Computed values

r2SCAN+rVV10 predicts that C2H5ClN4 (P21/c) has a distance between the nearest hydrogen and nitrogen atoms of 1.03 Å, a distance between the nearest carbon and hydrogen atoms of 1.08 Å, a distance between the nearest carbon and nitrogen atoms of 1.31 Å and a distance between the nearest hydrogen and chlorine atoms of 2.14 Å.
DFT (r2SCAN) gives Hf3Ir2Zn (P4/mmm) an imaginary part of the interband dielectric function at 3 eV of 11 and an imaginary part of the interband dielectric function at 5 eV of 13.
r2SCAN+rVV10 predicts that YSc2In3Se6 (C2/m) has a volume per atom of 26.0 Å^3/atom.
r2SCAN+rVV10 predicts that Cu2ZnTe3 (Cc) has a DOS at the Fermi level (SOC included) of 0.61 per eV per atom.